DFT results

Within r2SCAN+U, orthorhombic Rb2MoO6Se (space group Pnma) is found to have an energy of formation of -1.82 eV/atom.
Within GGA-PBE, hexagonal CdYGe (space group P-62m) is found to have an energy of formation of -0.53 eV/atom.
Within r²SCAN, monoclinic MoLu2O6 (space group C2/c) is found to have an energy of formation of -3.16 eV/atom.
Within r²SCAN, cubic Ga3Ni2Li3 (space group Pn-3m) is found to have an energy of formation of -0.35 eV/atom.
orthorhombic Pb2LiO2Br (space group Pmmn) was studied in r²SCAN, where its energy of formation equals -1.43 eV/atom.
monoclinic Fe2AsP (space group P21/m) was studied in r²SCAN, where its energy of formation equals -0.25 eV/atom.
orthorhombic Ga2PdEr (space group Cmcm) was studied in GGA-PBE, where its energy of formation equals -0.79 eV/atom.
Within r2SCAN+rVV10, triclinic Mn3SBr2Cl3 (space group P1) is found to have an energy of formation of -1.28 eV/atom.